clean (110) surface of molybdenum, reaction Mo(PhEt)2 → Mo(PhEt)* + PhEt* (Mo(PhEt)2 = bis(ethylbenzene)molybdenum) at a full inhibitor layer of acetylacetone (enol) (bound by Hacac → C5H7O2* + ½ H2; 3.3 per nm²), less one molecule per cell,, lateral cell area: 1.54 nm² | optB88-vdW//r2SCAN+rVV10 (remark: not checked against measurements; a spectator ligand has slipped on or left its metal; other bonds change too) | reaction energy from the separated reactants to the adsorbed products: -0.98 eV
methylated amorphous SiO2 (a model of SiOCH), with 2.8 Si-CH3 and 1.4 OH per nm², carrying the product of O-H* + Ru(dmbd)(CO)3 → O-Ru(CO)3(dmbd·H)*, reaction Ru(CO)3(dmbd·H)* + H2 → RuH(CO)3* + dmbd·H2, lateral cell area: 1.45 nm² | rev-vdW-DF2//r2SCAN+rVV10 (remark: not checked against measurements; one patch of a glass that a learned potential made; the slab may have a lower form) | reaction energy from the separated reactants to the adsorbed products: 0.14 eV | E(separated products) − E(separated reactants): 0.85 eV | by-product desorption energy: 0.71 eV